Computed values

Task: estimate the hybrid DFT (HSE06) result for ordered WTe1.5S0.5 in Cm (remark: doubtful: it includes the strain energy of another functional's geometry).
Answer: formation enthalpy -0.3 eV/atom

Q: What does PET-OMat-S (machine-learned potential) give for Li incorporated on the Al sublattice in chalcopyrite AgAlSe2 (substituted fraction x = 1/8)?
A: The substitution energy is 1.3 eV.

Task: estimate the DFT (r2SCAN) result for Zr2Pt2GaAl in P-6m2.
Answer: lattice constant a 4.456 Å and length of lattice vector c 6.027 Å

Task: estimate the vdW-DF2 result for Na incorporated on the Ti sublattice in B11 TiAg in P4/nmm (substituted fraction x = 1/16).
Answer: density of states within about 0.4 eV of the Fermi energy 0.669 states/eV per atom